DFT results

Compound	Symmetry	System	Theory	Remark	Result
SrAu4In	F-43m	-	rev-vdW-DF2	-	D(E) averaged from about 0.2 eV below to about 0.2 eV above E_F 0.583 states/eV per atom
ordered Ge0.125Si0.875	R3, no. 146	-	r2SCAN	-	D(E) averaged from about 0.2 eV below to about 0.2 eV above E_F 0.051 states/eV per atom
TaFeIr2	I-4m2	-	WC	not the ground state	D(E) averaged from about 0.2 eV below to about 0.2 eV above E_F 1.115 states/eV per atom; average Fermi velocity 2.451 10⁵ m/s; degree of spin polarisation around E_F 2.52 %; highest spin magnetic moment among all atomic sites 2.130 Bohr magnetons
Sc2RuGa	P4/mmm, no. 123	pressure: 1.5 GPa	HSE06	-	D(E) averaged from about 0.2 eV below to about 0.2 eV above E_F 0.286 states/eV per atom; average Fermi velocity 6.650 10⁵ m/s
BaZnGa3	I-4m2	-	r2SCAN+D4+SOC	-	D(E) averaged from about 0.2 eV below to about 0.2 eV above E_F 0.329 states/eV per atom
CuPtF6	R-3, no. 148	-	PBEsol	-	D(E) averaged from about 0.2 eV below to about 0.2 eV above E_F 0.683 states/eV per atom; degree of spin polarisation around E_F -99.87 %; highest spin magnetic moment among all atomic sites 0.660 Bohr magnetons
Ga5N2P2As	R3m, no. 160	-	HSEsol	-	D(E) averaged from about 0.2 eV below to about 0.2 eV above E_F 0.044 states/eV per atom
Pd7Ir	Fm-3m, no. 225	-	optB86b-vdW+SOC	-	D(E) averaged from about 0.2 eV below to about 0.2 eV above E_F 1.703 states/eV per atom
In3TeIS	P3m1	-	PBEsol	-	D(E) averaged from about 0.2 eV below to about 0.2 eV above E_F 0.296 states/eV per atom; VRH shear modulus G 9.22 GPa; VRH Young's modulus 25.40 GPa; C11 46.98 GPa; C12 27.81 GPa; C13 30.18 GPa
HfCuSn	P63mc	-1% uniaxial strain along [1-100]	r2SCAN+SOC	-	D(E) averaged from about 0.2 eV below to about 0.2 eV above E_F 0.355 states/eV per atom
Hf3ZrCN2	I4mm, no. 107	-	SG4	-	D(E) averaged from about 0.2 eV below to about 0.2 eV above E_F 0.480 states/eV per atom
ZrTaC2	R-3m, no. 166	-	HSE06	-	D(E) averaged from about 0.2 eV below to about 0.2 eV above E_F 0.233 states/eV per atom; average Fermi velocity 8.815 10⁵ m/s
La2Ni2GeAs	P-6m2, no. 187	-	HSE06	-	D(E) averaged from about 0.2 eV below to about 0.2 eV above E_F 0.361 states/eV per atom
Ti6ZnSi	Pm-3, no. 200	-	HSE06	-	D(E) averaged from about 0.2 eV below to about 0.2 eV above E_F 0.739 states/eV per atom; VRH shear modulus G 73.01 GPa; VRH Young's modulus 184.5 GPa; C11 224.3 GPa; C12 83.22 GPa; C44 74.70 GPa
Mg2Pb3	R-3m, no. 166	-	PBEsol	-	D(E) averaged from about 0.2 eV below to about 0.2 eV above E_F 0.504 states/eV per atom
YSc2InN	P4/mmm, no. 123	under uniaxial strain of +1.5% in the [110] direction	r2SCAN	-	D(E) averaged from about 0.2 eV below to about 0.2 eV above E_F 0.477 states/eV per atom; ΔE vs. the undeformed cell 2.870 meV per atom; axial stress under uniaxial loading (tensile positive) 3.140 GPa
Si5C3	R3m	+2% uniaxial strain along [0001], other dimensions held	rMS-RPBEl	-	D(E) averaged from about 0.2 eV below to about 0.2 eV above E_F 0.165 states/eV per atom
Ti3MoSi2	Fmm2	-	LDA (VWN)	-	D(E) averaged from about 0.2 eV below to about 0.2 eV above E_F 0.783 states/eV per atom
MgAgSe2O6	C2/m, no. 12	under uniaxial strain of +1.2% in the [100] direction	r2SCAN	-	D(E) averaged from about 0.2 eV below to about 0.2 eV above E_F 0.240 states/eV per atom; ΔE vs. the undeformed cell 0.180 meV per atom; axial stress under uniaxial loading (tensile positive) 0.354 GPa
L10 NbIr	-	-	WC	-	D(E) averaged from about 0.2 eV below to about 0.2 eV above E_F 0.813 states/eV per atom; average Fermi velocity 6.165 10⁵ m/s
Mg4NiRh	Cmmm	-	HISS	-	D(E) averaged from about 0.2 eV below to about 0.2 eV above E_F 0.234 states/eV per atom; VRH shear modulus G 46.26 GPa; VRH Young's modulus 111.3 GPa; isotropic Poisson ratio (VRH) 0.203; longitudinal wave speed c_L in a polycrystal 5.400 km s⁻¹; aggregate shear-wave velocity V_S 3.296 km s⁻¹
Pd4PtAg4	I4/mmm, no. 139	under uniaxial strain of -2% in the [001] direction	HSE06	-	D(E) averaged from about 0.2 eV below to about 0.2 eV above E_F 0.347 states/eV per atom; ΔE vs. the undeformed cell 0.939 meV per atom; axial stress under uniaxial loading (tensile positive) -1.143 GPa
V7Ge	Pm-3	-	PBEsol	-	D(E) averaged from about 0.2 eV below to about 0.2 eV above E_F 0.925 states/eV per atom; VRH shear modulus G 88.89 GPa; VRH Young's modulus 231.9 GPa; C11 312.9 GPa; C12 140.0 GPa; C44 90.57 GPa
MgY2Co2	Immm, no. 71	pressure: 1.5 GPa	r2SCAN+SOC	-	D(E) averaged from about 0.2 eV below to about 0.2 eV above E_F 0.500 states/eV per atom